Simulation summary

Within optB88-vdW//rev-vdW-DF2, the reaction H2O2* → 2 OH* on Rh(111) precovered with 1.9 (MeCp) per nm² (periodic surface cell of 1.57 square nanometres) (remark: not checked against measurements) is found to have a reaction energy for separately adsorbed reactants and products of -2.79 eV.